Simulation summary

Ru2Al3 in I4/mmm, free-standing 0.92 nm diameter [100] nanowire, 15 atoms per repeat, as Al9Ru6 by PBEsol + non-self-consistent spin-orbit coupling on rescaled r²SCAN geometries => N(EF) 0.444 states/(eV atom)
Al3Ir in P63/mmc, free-standing 1.16 nm thick (0001) film, 9 atomic layers, both faces Al-terminated and cut 1.32 Å above the next Al/Ir layer by PBEsol on rescaled r²SCAN geometries => N(EF) 0.232 states/(eV atom)
scandium trialuminide (Al3Sc) in Pm-3m, randomly placed In atoms on Al sites, 25.0 per 100 lattice sites, or 33% of the Al sites by LDA on PBEsol geometries => N(EF) 0.38 states/(eV atom)
metallic rhodium (Rh) in Fm-3m, randomly placed Cl atoms on Rh sites, 2.9 per 100 lattice sites by r²SCAN on PBEsol geometries => N(EF) 1.2 states/(eV atom)
amorphous phase of Ru45W30C25, melt-quenched by r²SCAN on PBEsol geometries (remark: some light atoms bonded to each other; a learned potential made the glass) => electronic density of states at the Fermi energy 0.61 states/(eV atom)
PtAl in P213, free-standing 1.22 nm thick (100) film, 10 atomic layers, both faces Al/Pt-terminated and cut 0.92 Å above the next Al/Pt layer, with 4.2 H atoms/nm² adsorbed in an ordered layer on the top face by PBEsol + non-self-consistent spin-orbit coupling on rescaled r²SCAN geometries => density of states at the Fermi energy per conductor atom 0.236 states/(eV atom)
osmium monosilicide (OsSi) in Pm-3m, free-standing 3.09 nm thick (100) film, 21 atomic layers, both faces Si-terminated by PBEsol + non-self-consistent spin-orbit coupling on rescaled r²SCAN geometries (remark: functionals differ widely on its moments; run without spin, though it may be magnetic) => N(EF) 0.310 states/(eV atom)
Re in P63/mmc, free-standing 1.78 nm thick (0001) film, 8 atomic layers by r2SCAN => N(EF) 0.534 states/(eV atom)
palladium monosilicide (PdSi) in Pnma, free-standing 1.68 nm thick (100) film, 24 atomic layers, both faces Si-terminated and cut 0.97 Å above the next Pd layer by PBEsol on rescaled r²SCAN geometries => N(EF) 0.420 states/(eV atom)
amorphous phase of Ru48W12N40, melt-quenched by r²SCAN on PBEsol geometries (remark: a learned potential made the glass) => electronic density of states at the Fermi energy 0.57 states/(eV atom)
wolfram (W) in Im-3m, randomly placed Ni atoms on W sites, 3.0 per 100 lattice sites by LDA on PBEsol geometries => N(EF) 0.52 states/(eV atom)
nickel monoaluminide (NiAl) in Pm-3m, randomly placed Si atoms on Al sites, 6.1 per 100 lattice sites, or 12% of the Al sites by r²SCAN on PBEsol geometries => N(EF) 0.36 states/(eV atom)
trimolybdenum silicide (Mo3Si) in Pm-3n, randomly placed C atoms on Mo sites, 6.2 per 100 lattice sites, or 8% of the Mo sites by r²SCAN on PBEsol geometries (remark: many defects may have changed form on relaxing) => N(EF) 0.49 states/(eV atom)
amorphous phase of Ru45Ta30N25, melt-quenched by r²SCAN on PBEsol geometries (remark: a learned potential made the glass) => electronic density of states at the Fermi energy 0.58 states/(eV atom)
cobalt monoaluminide (CoAl) in Pm-3m, randomly placed Al vacancies, 2.8 per 100 lattice sites, or 6% of the Al sites, begun with parallel moments by PBEsol => N(EF) 0.28 states/(eV atom)
platinum monosilicide (PtSi) in Pnma, free-standing 1.79 nm thick (001) film, 24 atomic layers, both faces Si-terminated and cut 0.66 Å above the next Pt layer by PBEsol + non-self-consistent spin-orbit coupling on rescaled r²SCAN geometries => N(EF) 0.253 states/(eV atom)
Ta in Im-3m, randomly placed interstitial F atoms, 12.0 per 100 lattice sites by LDA on PBEsol geometries (remark: not fully relaxed) => N(EF) 0.88 states/(eV atom)
tantalum heminitride (Ta2N) in P-3m1, free-standing 1.24 nm thick (10-10) film, 14 atomic layers, both faces Ta-terminated and cut 0.89 Å above the next Ta layer by RPBE on rescaled r²SCAN geometries (remark: functionals differ widely on its moments) => N(EF) 0.787 states/(eV atom)
TiSi2 in Fddd, randomly placed Ta atoms on Ti sites, 11.9 per 100 lattice sites, or 36% of the Ti sites by PBEsol => N(EF) 0.19 states/(eV atom)
Pt2Al3 in P-3m1, free-standing 0.81 nm diameter [0001] nanowire, 17 atoms per repeat, as Al10Pt7 by PBEsol + non-self-consistent spin-orbit coupling on rescaled r²SCAN geometries => N(EF) 0.494 states/(eV atom)
triniobium aluminide (Nb3Al) in Pm-3n, free-standing 0.63 nm diameter [111] nanowire, 16 atoms per repeat, as Al4Nb12 by PBEsol + non-self-consistent spin-orbit coupling on rescaled r²SCAN geometries (remark: partly reconstructed from the ideal cut; functionals differ widely on its moments; its moments gain little, and may vanish with more k-points) => smeared DOS at EF (Fermi level inside the gap) 0.391 states/(eV atom)
vanadium disilicide (VSi2) in P6222, free-standing 0.74 nm thick (10-11) film, 16 atomic layers, both faces Si-terminated and cut 0.60 Å above the next Si layer by PBEsol on rescaled r²SCAN geometries (remark: functionals differ widely on its moments) => N(EF) 0.806 states/(eV atom)
TaC in Fm-3m, free-standing 0.44 nm diameter [100] nanowire, 6 atoms per repeat, as Ta3C3 by RPBE on rescaled r²SCAN geometries => N(EF) 0.458 states/(eV atom)
tungsten silicide (WSi2) in I4/mmm, free-standing 2.95 nm thick (110) film, 13 atomic layers by PBEsol on rescaled r²SCAN geometries => N(EF) 0.265 states/(eV atom)
ruthenium metal (Ru) in P63/mmc, randomly placed Zn atoms on Ru sites, 12.0 per 100 lattice sites by r²SCAN on PBEsol geometries => N(EF) 0.81 states/(eV atom)
titanium mononitride (TiN) in Fm-3m, free-standing 5.08 nm thick (100) film, 24 atomic layers by RPBE on rescaled r²SCAN geometries => N(EF) 0.434 states/(eV atom)
ditantalum silicide (Ta2Si) in I4/mcm, free-standing 0.41 nm thick (100) film, 4 atomic layers, both faces Si-terminated by RPBE on rescaled r²SCAN geometries => N(EF) 0.924 states/(eV atom)
copper (Cu) in Fm-3m, free-standing 3.1 nm thick (111) film, 15 atomic layers, with 9 O atoms/nm² adsorbed in an ordered layer on the top face by PBEsol on rescaled r²SCAN geometries (remark: functionals differ widely on its moments) => density of states at the Fermi energy per conductor atom 0.337 states/(eV atom)
Pd2Al3 in P-3m1, free-standing 0.52 nm thick (0001) film, 5 atomic layers, both faces Al-terminated and cut 1.02 Å above the next Pd layer by PBEsol + non-self-consistent spin-orbit coupling on rescaled r²SCAN geometries => N(EF) 0.275 states/(eV atom)
ScAl in Pm-3m, free-standing 0.51 nm thick (100) film, 3 atomic layers, both faces Al-terminated by PBEsol on rescaled r²SCAN geometries => N(EF) 0.820 states/(eV atom)
cobalt disilicide (CoSi2) in Fm-3m, randomly placed Ag atoms on Co sites, 5.8 per 100 lattice sites, or 17% of the Co sites by LDA on PBEsol geometries => N(EF) 0.28 states/(eV atom)
Mo in Im-3m, randomly placed Ta atoms on Mo sites, 6.0 per 100 lattice sites by PBEsol => N(EF) 0.51 states/(eV atom)